MnZn13 in C2/m / r2SCAN / elastic constant (C25): 0.4 GPa / elastic constant (C35): -5.5 GPa
Sr3In2Sn in Cmmm / r2SCAN / elastic constant (C23): 22.2 GPa / elastic constant (C33): 48.2 GPa
Fe₂Hf₂Si₂C in C2/m, monoclinic / r2SCAN / elastic constant (C13): 39.9 GPa
Co₃MnGe₂ in P3̄m1, trigonal / r2SCAN / elastic constant (C33): 189 GPa
Co₃TeO₈ in C2/m, monoclinic / r²SCAN+U+rVV10 / elastic constant (C11): 406 GPa / elastic constant (C12): 81.8 GPa / elastic constant (C13): 19.7 GPa / elastic constant (C22): 390 GPa / elastic constant (C23): 21.1 GPa / elastic constant (C33): 50.5 GPa
AuCu₃Zr₄ in Pmm2, orthorhombic / r2SCAN (remark: elastically unstable) / elastic constant (C55): -10.3 GPa
Ni₄FeHf in F4̄3m, cubic / r2SCAN / elastic constant (C44): 67.3 GPa
Sn₃La₇N₂ in Cmmm, orthorhombic / r2SCAN / elastic constant (C44): 15.3 GPa
MgAg₂AsS₄ in I4̄, tetragonal / r2SCAN / elastic constant (C11): 69.1 GPa / elastic constant (C12): 53.3 GPa / elastic constant (C13): 51.2 GPa / elastic constant (C33): 58.7 GPa / elastic constant (C44): 7.1 GPa / elastic constant (C66): 6.1 GPa
Sn₄Ir₃MgSr₂ in P4̄m2, tetragonal / r2SCAN / elastic constant (C44): 18.4 GPa
V2Mn4GeSi in P4/mmm / r2SCAN / elastic constant (C12): -1.6 GPa / elastic constant (C66): 15.9 GPa
Ca2PtSn in P21/m / r2SCAN / elastic constant (C66): 7.5 GPa
Y4RhBi in P21/m / r2SCAN / elastic constant (C46): 1.5 GPa
Cr₂WV in P4/mmm, tetragonal / r2SCAN / elastic constant (C44): 61.2 GPa
GaNi₃Y₂Ge₄ in P4̄m2, tetragonal / r2SCAN / elastic constant (C44): 24.5 GPa
SnCu₄Sr₂Sb₃ in P4̄m2, tetragonal / r2SCAN / elastic constant (C44): 16.2 GPa